DFT results

* γ-Cd(OH)₂: r2SCAN+D4 volumetric mass density 4.94 g/cc, signed distance to the hull of all other phases (positive above) -27 meV per atom; vs experiment: density = 4.81 g/cm³ (γ, monoclinic Im, powder, directly measured density, not X-ray)
* PrCo₃B₂ (space group #191): PBE volumetric mass density 8.21 g/cc, signed distance to the hull of all other phases (positive above) 62 meV per atom, total density of states (TDOS) at E_F 0.58 per eV per atom
* SnGeSe₂ (space group #166): PBE volumetric mass density 5.75 g/cc, atomization energy per atom 3.35 eV per atom, total density of states (TDOS) at E_F 0.01 per eV per atom
* LiLuPb (space group #194): r2SCAN volumetric mass density 9.57 g/cc, atomization energy per atom 3.47 eV per atom, total density of states (TDOS) at E_F 0.198 per eV per atom
* BiCu₃S₈ (space group #148): r2SCAN+rVV10 volumetric mass density 5.04 g/cc, signed distance to the hull of all other phases (positive above) 68 meV per atom, atomization energy per atom 3.48 eV per atom, total density of states (TDOS) at E_F 0.31 per eV per atom
* tetragonal TlInSe₂ (space group #140): r2SCAN volumetric mass density 6.86 g/cc, signed distance to the hull of all other phases (positive above) -41 meV per atom, atomization energy per atom 3.06 eV per atom; vs experiment: density = 7.18 g/cm³ (tetragonal, single crystal, 293 K)
* Sc₂Co₁₇ (space group #166): r2SCAN volumetric mass density 7.91 g/cc, signed distance to the hull of all other phases (positive above) 14 meV per atom, atomization energy per atom 4.73 eV per atom, total density of states (TDOS) at E_F 0.84 per eV per atom
* Ca(IO₃)₂ (space group #4): PBE volumetric mass density 3.83 g/cc, atomization energy per atom 3.61 eV per atom; vs experiment: Ca(IO3)2 (lautarite, P21/c): density = 4.5 g/cm³